DFT results

We ran r2SCAN meta-GGA on an O atom (bonded to 2 In and 1 Zn; 3.86 Å from the defect) at an O vacancy holding one H (charge -1; as H on metal; the missing O was bonded to 2 Ga and 1 Zn; nearest metals Zn at 1.6 Å, Ga at 1.8 Å, Ga at 1.9 Å, Zn at 3.2 Å and In at 3.3 Å) in InGaZnO$_{4}$ in the amorphous phase (remark: such values missed their lab check; a learned potential made the glass; it may ionize in a larger cell; metals trap two of the electrons, and in HSE06 such forms are almost never as stable as charge +1) and found that its C_Q (e²qQ/h) of ¹⁷O is 3.99 MHz and its quadrupole asymmetry parameter η is 0.45.

When an O atom (bonded to 1 Ga and 3 Zn; 3.63 Å from the defect) at an O vacancy holding two H (charge 0; as two H on metals; the missing O was bonded to 2 Ga and 1 Zn; nearest metals Zn at 1.9 Å, Ga at 1.9 Å, Ga at 2.1 Å, Ga at 3.0 Å and Ga at 3.1 Å) in amorphous oxide with a metal composition of In:Ga:Zn = 1:1:4 is calculated with LAK on r2SCAN geometries (remark: such values missed their lab check; a learned potential made the glass; includes a lasting rearrangement of the glass), the C_Q (e²qQ/h) of ¹⁷O is 2.88 MHz.

When an O atom (bonded to 2 In and 1 Ga; 3.42 Å from the defect) at interstitial H (charge +1; as a hydroxyl; nearest metals Zn at 2.4 Å, Zn at 2.6 Å, In at 2.7 Å, In at 2.9 Å and Zn at 3.0 Å) in amorphous In-Ga-Zn oxide (In:Ga:Zn = 5:1:6) is calculated with HSE06 on r2SCAN geometries (remark: such values missed their lab check; a learned potential made the glass), the C_Q (e²qQ/h) of ¹⁷O is 5.33 MHz.

When an O atom (bonded to 1 In, 1 Ga and 1 Zn; 1.58 Å from the defect) at interstitial H (charge +1; as a hydroxyl; nearest metals In at 2.5 Å, Zn at 2.5 Å, In at 2.7 Å, In at 2.7 Å and Zn at 2.7 Å) in amorphous In-Ga-Zn oxide (In:Ga:Zn = 1:1:2) is calculated with LAK on r2SCAN geometries (remark: such values missed their lab check; a learned potential made the glass), the C_Q (e²qQ/h) of ¹⁷O is -3.12 MHz.

When an O atom (bonded to 1 In and 2 Ga; 2.84 Å from the defect) at an O vacancy holding one H (charge +1; as H on metal; the missing O was bonded to 4 Ga; nearest metals Ga at 1.8 Å, Ga at 2.0 Å, Ga at 2.2 Å, Ga at 2.2 Å and Ga at 3.3 Å) in In-Ga-O in the amorphous phase (In:Ga at. ratio 1:2) is calculated with r2SCAN meta-GGA (remark: such values missed their lab check; a learned potential made the glass), the C_Q (e²qQ/h) of ¹⁷O is 4.94 MHz and the quadrupole asymmetry parameter η is 0.25.

We ran r2SCAN with semicore states on an O atom (bonded to 1 Ga and 2 Zn at 1.79 to 2.04 Å) in amorphous In-Ga-Zn oxide (In:Ga:Zn = 1:3:6) (defect-free, quenched sample 3) (remark: such values missed their lab check; a learned potential made the glass) and found that its C_Q (e²qQ/h) of ¹⁷O is 4.55 MHz.

We ran r2SCAN with semicore states on an O atom (bonded to 3 Ga at 1.87 to 1.92 Å) in Ga$_{2}$O$_{3}$ in the amorphous phase (quenched sample no. 3, free of defects) (remark: such values missed their lab check; a learned potential made the glass) and found that its C_Q (e²qQ/h) of ¹⁷O is 4.30 MHz.

We ran HSE06 on r2SCAN geometries on an O atom (bonded to 1 In, 1 Ga and 2 Zn; 2.70 Å from the defect) at interstitial H (charge -1; as H on metal; nearest metals In at 1.8 Å, In at 2.1 Å, Zn at 2.5 Å, Ga at 2.5 Å and Zn at 3.2 Å) in amorphous oxide with a metal composition of In:Ga:Zn = 4:2:3 (remark: such values missed their lab check; a learned potential made the glass; usually not the lowest form at this charge) and found that its C_Q (e²qQ/h) of ¹⁷O is -4.79 MHz.

When an O atom (bonded to 4 In; 3.69 Å from the defect) at interstitial H (charge -1; as H on metal; nearest metals In at 1.8 Å, In at 2.0 Å, In at 2.2 Å, In at 3.0 Å and In at 3.4 Å) in In$_{2}$O$_{3}$ in the amorphous phase is calculated with LAK on r2SCAN geometries (remark: such values missed their lab check; a learned potential made the glass; usually not the lowest form at this charge; includes a lasting rearrangement of the glass), the C_Q (e²qQ/h) of ¹⁷O is 1.33 MHz.

We ran HSE06 on r2SCAN geometries on an O atom (bonded to 3 In and 1 Ga; 3.72 Å from the defect) at an O vacancy holding two H (charge +2; as one H on metal and a hydroxyl; the missing O was bonded to 2 In and 2 Zn; nearest metals In at 2.0 Å, Zn at 2.2 Å, In at 2.4 Å, Zn at 2.7 Å and Zn at 3.1 Å) in amorphous oxide with a metal composition of In:Ga:Zn = 3:1:1 (remark: such values missed their lab check; a learned potential made the glass) and found that its C_Q (e²qQ/h) of ¹⁷O is -1.66 MHz.

When an O atom (bonded to 2 In and 1 Ga at 1.80 to 2.16 Å) in amorphous In-Ga oxide (In:Ga = 1:1) (defect-free, quenched sample 4) is calculated with r2SCAN with semicore states (remark: such values missed their lab check; a learned potential made the glass), the C_Q (e²qQ/h) of ¹⁷O is 4.52 MHz.

When an O atom (neighbours Ga at 1.84 Å (which has 5 O), Zn at 1.91 Å (4 O), In at 2.13 Å (5 O); 2.62 Å from the defect) at interstitial H (charge -1; as H on metal; nearest metals Zn at 1.8 Å, In at 1.9 Å, Zn at 2.4 Å, In at 3.3 Å and Zn at 3.4 Å) in amorphous oxide with a metal composition of In:Ga:Zn = 2:1:2 is calculated with LAK on r2SCAN geometries (remark: such values missed their lab check; a learned potential made the glass; usually not the lowest form at this charge), the C_Q (e²qQ/h) of ¹⁷O is 3.86 MHz and the quadrupole asymmetry parameter η is 0.76.

We ran LAK on r2SCAN geometries on an O atom (bonded to 3 Ga at 1.83 to 1.97 Å) in Ga-Zn-O in the amorphous phase (Ga:Zn at. ratio 5:1) (quenched sample no. 2, free of defects) (remark: such values missed their lab check; a learned potential made the glass) and found that its C_Q (e²qQ/h) of ¹⁷O is 4.65 MHz.

When an O atom (bonded to 2 In, 1 Ga and 1 Zn at 1.94 to 2.35 Å) in amorphous oxide with a metal composition of In:Ga:Zn = 2:1:1 (quenched sample no. 5, free of defects) is calculated with LAK on r2SCAN geometries (remark: such values missed their lab check; a learned potential made the glass), the C_Q (e²qQ/h) of ¹⁷O is -3.83 MHz.

We ran LAK on r2SCAN geometries on an O atom (bonded to 3 In and 1 Ga at 1.88 to 2.34 Å) in In-Ga-O in the amorphous phase (In:Ga at. ratio 3:1) (quenched sample no. 4, free of defects) (remark: such values missed their lab check; a learned potential made the glass) and found that its C_Q (e²qQ/h) of ¹⁷O is -2.92 MHz.

When an O atom (bonded to 1 In, 1 Ga and 1 Zn at 1.88 to 2.13 Å) in amorphous oxide with a metal composition of In:Ga:Zn = 1:4:1 (quenched sample no. 2, free of defects) is calculated with r2SCAN meta-GGA (remark: such values missed their lab check; a learned potential made the glass), the C_Q (e²qQ/h) of ¹⁷O is 2.51 MHz and the quadrupole asymmetry parameter η is 0.40.